Computed values

We ran PBE on cubic TiNbBe2 (Fm-3m, cubic) and found that its net moment is 0.00 μB/atom.
We ran r²SCAN+D4 on triclinic MoNICl2 (P-1, triclinic) and found that its net moment is 0.00 μB/atom.
We ran r²SCAN+rVV10 on monoclinic KAg2LaTe4 (Cc, monoclinic) and found that its net moment is 0.00 μB/atom.
When Na2Ti3Cl8 (R-3m) is calculated with r²SCAN+U (remark: the magnetic order is undecided), the net moment is 0.00 μB/atom.
When orthorhombic AgHgSI (Pmc21, orthorhombic) is calculated with r2SCAN, the net moment is 0.00 μB/atom.
When orthorhombic VF4 (Pmna, orthorhombic) is calculated with r²SCAN+rVV10, the net moment is 0.00 μB/atom.
When tetragonal Cs2CeAt6 (I4/m, tetragonal) is calculated with r²SCAN+rVV10, the net moment is 0.00 μB/atom.
When PbNiF4 (C2/c) is calculated with r²SCAN+U, the net moment is 0.00 μB/atom.
We ran PBE on rhombohedral SmZn3 (R-3m, rhombohedral) (remark: 4f moments left out) and found that its net moment is 0.00 μB/atom.
We ran r2SCAN on rhombohedral MgFe2O4 (R3m, rhombohedral) and found that its net moment is 0.71 μB/atom. Experiment gives MgFe2O4 (spinel, Fd-3m) a saturation moment per atom of 0.157 μB.
When Mg3ScBN4 (Cmcm) is calculated with r2SCAN, the net moment is 0.00 μB/atom.
When Li6Mn3Sn5O16 (P1) is calculated with r²SCAN+U, the net moment is 0.00 μB/atom.
We ran r²SCAN+rVV10 on Rb4Tl4CaO5 (C2/m) and found that its net moment is 0.00 μB/atom.
We ran r²SCAN+rVV10 on hexagonal BaCrO3 (P63/mmc, hexagonal) (remark: the magnetic order is undecided) and found that its net moment is 0.40 μB/atom.
When hexagonal RbCd(CO3)F (P-6c2, hexagonal) is calculated with r2SCAN, the net moment is 0.00 μB/atom.
We ran r2SCAN on hexagonal Ce2U4Co9B4 (P6/mmm, hexagonal) and found that its net moment is 0.24 μB/atom.
When orthorhombic Cs2ThO3 (Cmc21, orthorhombic) is calculated with r²SCAN+rVV10, the net moment is 0.00 μB/atom.
We ran r2SCAN on Li2Al4O7 (C2/m) and found that its net moment is 0.00 μB/atom.
We ran r2SCAN on rhombohedral KTlTi2S4 (R-3m, rhombohedral) (remark: the magnetic order is undecided) and found that its net moment is 0.00 μB/atom.
We ran r2SCAN on LaNiSb2 (P4/nmm) and found that its net moment is 0.00 μB/atom.
We ran PBE on Na2CaBr4 (Fd-3m) and found that its net moment is 0.00 μB/atom.
We ran HSE06 on monoclinic Ba2LaTaO6 (P21, monoclinic) and found that its net moment is 0.00 μB/atom.
We ran r²SCAN+U on cubic TiV2O4 (Fd-3m, cubic) and found that its net moment is 0.00 μB/atom.
We ran PBE on triclinic BaGeB2O6 (P1, triclinic) and found that its net moment is 0.00 μB/atom.
When Li4SnS4 (I41/amd) is calculated with r2SCAN, the net moment is 0.00 μB/atom.
When cubic CaCd2 (Fd-3m, cubic) is calculated with PBE, the net moment is 0.00 μB/atom.
When orthorhombic CrF2 (Pbam, orthorhombic) is calculated with r²SCAN+U, the net moment is 0.00 μB/atom.
When cubic CoP3 (Im-3, cubic) is calculated with r2SCAN, the net moment is 0.00 μB/atom.
When cubic BaRhSi (P213, cubic) is calculated with optB86b-vdW, the net moment is 0.00 μB/atom.
We ran r2SCAN on orthorhombic NiVO3 (Cmcm, orthorhombic) and found that its net moment is 0.00 μB/atom.
We ran r²SCAN+U on rhombohedral MnB4O7 (R-3, rhombohedral) and found that its net moment is 0.00 μB/atom.
We ran r2SCAN on Bi2O2(CN2) (Fmmm) and found that its net moment is 0.00 μB/atom.